Simulation summary

Task: estimate the DFT (PBEsol) result for Ge4WPbO8 in P2/m (in the unit cell of Ge4WSnO8).
Answer: mean density of states in a window of roughly ±0.4 eV centred on EF 0.240 states/eV per atom

Task: estimate the DFT (PBEsol) result for Ni8Ge3Si in Imm2 (under an applied pressure of 3 GPa).
Answer: mean density of states in a window of roughly ±0.4 eV centred on EF 0.522 states/eV per atom